Calculated properties

Ca2Pd5Zn2In [P4/mbm] / r2SCAN meta-GGA / Pd 4d electron count per atom (filled states) 9.5 / DOS-weighted average of E − EF over occupied Pd 4d states -2.96 eV / Zn 3d electron count per atom (filled states) 10 / DOS-weighted average of E − EF over occupied Zn 3d states -7.45 eV / In 5s electron count per atom (filled states) 1.3 / DOS-weighted average of E − EF over occupied In 5s states -5.78 eV
orthorhombic Sc2TiNiCu2Al3 [Amm2, no. 38] / r2SCAN meta-GGA / Cu 3d electron count per atom (filled states) 9.6 / DOS-weighted average of E − EF over occupied Cu 3d states -3.64 eV / Al 3p electron count per atom (filled states) 2.6 / DOS-weighted average of E − EF over occupied Al 3p states -2.86 eV
monoclinic C9H13ClCuN2O3 [P21, no. 4] / r²SCAN+rVV10 / C 2p electron count per atom (filled states) 2.7 / barycentre of the filled part of the C 2p band referenced to the valence band edge Ev -5.58 eV / O 2p electron count per atom (filled states) 4.8 / barycentre of the filled part of the O 2p band referenced to the valence band edge Ev -4.55 eV / Cl 3p electron count per atom (filled states) 5.7 / barycentre of the filled part of the Cl 3p band referenced to the valence band edge Ev -2.03 eV
monoclinic Co7Ni2Ir [C2/m, no. 12] / r2SCAN meta-GGA / Co 3d electron count per atom (filled states) 7.7 / DOS-weighted average of E − EF over occupied Co 3d states -2.94 eV / Ni 3d electron count per atom (filled states) 8.8 / DOS-weighted average of E − EF over occupied Ni 3d states -2.41 eV / Ir 5d electron count per atom (filled states) 8.1 / DOS-weighted average of E − EF over occupied Ir 5d states -3.77 eV
tetragonal Cs2CuAuH6 [I4/mmm, no. 139] / r2SCAN meta-GGA / H 1s electron count per atom (filled states) 1.4 / barycentre of the filled part of the H 1s band referenced to the valence band edge Ev -3.22 eV
monoclinic Zr2Nb4Ge3C3 [C2/c, no. 15] / r2SCAN meta-GGA / Zr 4d electron count per atom (filled states) 3.0 / DOS-weighted average of E − EF over occupied Zr 4d states -3.15 eV / Nb 4d electron count per atom (filled states) 4.1 / DOS-weighted average of E − EF over occupied Nb 4d states -3.28 eV / Ge 4s electron count per atom (filled states) 1.4 / DOS-weighted average of E − EF over occupied Ge 4s states -8.92 eV
hexagonal Gd2Co12P7 [P-6, no. 174] / r2SCAN meta-GGA / Gd 5d electron count per atom (filled states) 2.6 / Gd 4f electron count per atom (filled states) 7.1 / DOS-weighted average of E − EF over occupied Gd 4f states -4.53 eV / Co 3d electron count per atom (filled states) 7.9 / DOS-weighted average of E − EF over occupied Co 3d states -2.34 eV / P 3p electron count per atom (filled states) 3.7
tetragonal gallium phosphate [I-4, no. 82] / r2SCAN meta-GGA / O 2p electron count per atom (filled states) 5.0 / barycentre of the filled part of the O 2p band referenced to the valence band edge Ev -2.27 eV
TlYTe2O8 [C2/c] / r2SCAN meta-GGA / Tl 6s electron count per atom (filled states) 1.9 / barycentre of the filled part of the Tl 6s band referenced to the valence band edge Ev -2.13 eV / Tl 6p electron count per atom (filled states) 0.5 / barycentre of the filled part of the Tl 6p band referenced to the valence band edge Ev -3.06 eV / Y 4d electron count per atom (filled states) 1.1 / barycentre of the filled part of the Y 4d band referenced to the valence band edge Ev -3.63 eV
Mg5Pt3 [C2/m] / r2SCAN meta-GGA / Pt 5d electron count per atom (filled states) 9.5 / DOS-weighted average of E − EF over occupied Pt 5d states -3.16 eV
triclinic C22H36CdN6O10S4 [P-1, no. 2] / r²SCAN+rVV10 / N 2p electron count per atom (filled states) 2.7 / barycentre of the filled part of the N 2p band referenced to the valence band edge Ev -6.44 eV / H 1s electron count per atom (filled states) 0.7 / barycentre of the filled part of the H 1s band referenced to the valence band edge Ev -5.61 eV / Cd 4d electron count per atom (filled states) 10 / barycentre of the filled part of the Cd 4d band referenced to the valence band edge Ev -7.10 eV
orthorhombic YAuSnSe3 [Pnma, no. 62] / r²SCAN+rVV10 / Y 4d electron count per atom (filled states) 1.7 / Au 5d electron count per atom (filled states) 9.6 / barycentre of the filled part of the Au 5d band referenced to the valence band edge Ev -4.46 eV / Sn 5s electron count per atom (filled states) 1.8 / barycentre of the filled part of the Sn 5s band referenced to the valence band edge Ev -6.48 eV / Sn 5p electron count per atom (filled states) 1.9
monoclinic Ca2BiPdO6 [P21/c, no. 14] / r2SCAN meta-GGA / Bi 6s electron count per atom (filled states) 1.2 / DOS-weighted average of E − EF over occupied Bi 6s states -9.65 eV / Bi 6p electron count per atom (filled states) 1.2 / DOS-weighted average of E − EF over occupied Bi 6p states -5.39 eV / Pd 4d electron count per atom (filled states) 8.0 / DOS-weighted average of E − EF over occupied Pd 4d states -4.03 eV
trigonal BaCu3GaS4 [P3221, no. 154] / r2SCAN meta-GGA / Ga 4p electron count per atom (filled states) 1.7 / S 3p electron count per atom (filled states) 5.0 / barycentre of the filled part of the S 3p band referenced to the valence band edge Ev -3.77 eV
tetragonal BaLaMn2O5 [P4/mmm, no. 123] / r²SCAN+U / Mn 3d electron count per atom (filled states) 5.1 / DOS-weighted average of E − EF over occupied Mn 3d states -3.86 eV / O 2p electron count per atom (filled states) 5.1 / DOS-weighted average of E − EF over occupied O 2p states -3.72 eV
triclinic C21H16OS [P-1, no. 2] / r²SCAN+rVV10 / C 2p electron count per atom (filled states) 2.8 / barycentre of the filled part of the C 2p band referenced to the valence band edge Ev -5.06 eV / H 1s electron count per atom (filled states) 0.7 / barycentre of the filled part of the H 1s band referenced to the valence band edge Ev -6.06 eV / O 2p electron count per atom (filled states) 4.1 / barycentre of the filled part of the O 2p band referenced to the valence band edge Ev -5.86 eV
tetragonal CaFeNiGe2 [I-4m2, no. 119] / r2SCAN meta-GGA / Fe 3d electron count per atom (filled states) 6.7 / DOS-weighted average of E − EF over occupied Fe 3d states -2.81 eV / Ni 3d electron count per atom (filled states) 8.9 / DOS-weighted average of E − EF over occupied Ni 3d states -1.92 eV / Ge 4s electron count per atom (filled states) 1.5 / DOS-weighted average of E − EF over occupied Ge 4s states -9.12 eV
rhombohedral YSc2Pd4In [R-3m, no. 166] / r2SCAN meta-GGA / In 5s electron count per atom (filled states) 1.2 / DOS-weighted average of E − EF over occupied In 5s states -6.21 eV / In 5p electron count per atom (filled states) 2.5 / DOS-weighted average of E − EF over occupied In 5p states -2.89 eV
tetragonal Pt2MnGa [P4/mmm, no. 123] / r2SCAN meta-GGA / Ga 4p electron count per atom (filled states) 2.4 / DOS-weighted average of E − EF over occupied Ga 4p states -4.85 eV
triclinic CuPdF5 [P1, no. 1] / r²SCAN+U+rVV10 / Cu 3d electron count per atom (filled states) 9.1 / barycentre of the filled part of the Cu 3d band referenced to the valence band edge Ev -3.56 eV / Pd 4d electron count per atom (filled states) 7.9 / barycentre of the filled part of the Pd 4d band referenced to the valence band edge Ev -2.52 eV / F 2p electron count per atom (filled states) 5.6 / barycentre of the filled part of the F 2p band referenced to the valence band edge Ev -3.59 eV
orthorhombic gadolinium scandate [Imma, no. 74] / r2SCAN meta-GGA / Gd 5d electron count per atom (filled states) 1.2 / barycentre of the filled part of the Gd 5d band referenced to the valence band edge Ev -2.52 eV / Gd 4f electron count per atom (filled states) 7.1 / barycentre of the filled part of the Gd 4f band referenced to the valence band edge Ev -2.76 eV / Sc 3d electron count per atom (filled states) 1.2 / barycentre of the filled part of the Sc 3d band referenced to the valence band edge Ev -2.58 eV
Ca4GdO(BO3)3 [Cm] / r2SCAN meta-GGA / Gd 5d electron count per atom (filled states) 1.2 / barycentre of the filled part of the Gd 5d band referenced to the valence band edge Ev -2.30 eV / Gd 4f electron count per atom (filled states) 7.1 / barycentre of the filled part of the Gd 4f band referenced to the valence band edge Ev -2.12 eV / B 2p electron count per atom (filled states) 1.1 / barycentre of the filled part of the B 2p band referenced to the valence band edge Ev -4.14 eV
monoclinic Na2Cu2Te3 [C2/m, no. 12] / r²SCAN+rVV10 / Cu 3d electron count per atom (filled states) 9.8 / DOS-weighted average of E − EF over occupied Cu 3d states -2.53 eV / Te 5s electron count per atom (filled states) 1.8 / DOS-weighted average of E − EF over occupied Te 5s states -11.22 eV / Te 5p electron count per atom (filled states) 4.8 / DOS-weighted average of E − EF over occupied Te 5p states -2.70 eV
monoclinic FeNiAs6 [C2/m, no. 12] / r2SCAN meta-GGA / As 4p electron count per atom (filled states) 3.4 / DOS-weighted average of E − EF over occupied As 4p states -3.73 eV
monoclinic Cs2TlPaBr8 [P2/m, no. 10] / r²SCAN+rVV10 / Cs 5p electron count per atom (filled states) 6.0 / barycentre of the filled part of the Cs 5p band referenced to the valence band edge Ev -7.60 eV / Tl 6s electron count per atom (filled states) 2.0 / barycentre of the filled part of the Tl 6s band referenced to the valence band edge Ev -3.66 eV / Tl 6p electron count per atom (filled states) 0.8 / Pa 6d electron count per atom (filled states) 2.6
orthorhombic Ca2ScGaTe5 [Cmc21, no. 36] / r²SCAN+rVV10 / Sc 3d electron count per atom (filled states) 1.7 / barycentre of the filled part of the Sc 3d band referenced to the valence band edge Ev -2.13 eV / Ga 4s electron count per atom (filled states) 1.1 / barycentre of the filled part of the Ga 4s band referenced to the valence band edge Ev -7.29 eV / Ga 4p electron count per atom (filled states) 2.0 / Te 5s electron count per atom (filled states) 1.8
monoclinic Na2Cr2VTe6 [C2/m, no. 12] / r²SCAN+rVV10 / Cr 3d electron count per atom (filled states) 4.9 / DOS-weighted average of E − EF over occupied Cr 3d states -2.02 eV / V 3d electron count per atom (filled states) 3.8 / DOS-weighted average of E − EF over occupied V 3d states -1.44 eV / Te 5s electron count per atom (filled states) 1.8 / DOS-weighted average of E − EF over occupied Te 5s states -10.90 eV
rhombohedral MgCo2SbO6 [R3, no. 146] / r²SCAN+U / O 2p electron count per atom (filled states) 5.1 / barycentre of the filled part of the O 2p band referenced to the valence band edge Ev -3.17 eV
orthorhombic cobalt(II) selenide [Pmmn, no. 59] / r²SCAN+rVV10 / Co 3d electron count per atom (filled states) 7.7 / DOS-weighted average of E − EF over occupied Co 3d states -2.74 eV / Se 4p electron count per atom (filled states) 4.6 / DOS-weighted average of E − EF over occupied Se 4p states -4.14 eV
hexagonal LaPd2Bi [P63/mmc, no. 194] / r2SCAN meta-GGA / Bi 6s electron count per atom (filled states) 1.6 / DOS-weighted average of E − EF over occupied Bi 6s states -11.29 eV / Bi 6p electron count per atom (filled states) 3.4 / DOS-weighted average of E − EF over occupied Bi 6p states -2.91 eV
monoclinic C4H4Br2O4 [P21/c, no. 14] / r²SCAN+rVV10 / Br 4p electron count per atom (filled states) 5.0 / barycentre of the filled part of the Br 4p band referenced to the valence band edge Ev -1.38 eV
FeRu5Ga4 [P4/mmm] / r2SCAN meta-GGA / Fe 3d electron count per atom (filled states) 6.4 / DOS-weighted average of E − EF over occupied Fe 3d states -3.58 eV / Ru 4d electron count per atom (filled states) 7.5 / DOS-weighted average of E − EF over occupied Ru 4d states -2.26 eV / Ga 4s electron count per atom (filled states) 1.0 / DOS-weighted average of E − EF over occupied Ga 4s states -7.52 eV